V8Ga2PbSi (I4/mmm) by BLYP (remark: doubtful: it includes the strain energy of another functional's geometry) -> ΔH_mix relative to V4GaPb (P4/mmm) and V4GaSi (P4/mmm) 52.67 meV/atom